At the DFT (PBEsol) level, Cs4ZnCl6 (Im-3m, No. 229) (at a pressure of 1.5 GPa) (remark: without LO-TO splitting) shows a top zone-centre optical mode of 204 cm⁻¹.
According to r2SCAN meta-GGA, NaNbS3 (R3c, No. 161) (remark: without LO-TO splitting) has a top zone-centre optical mode of 463 cm⁻¹.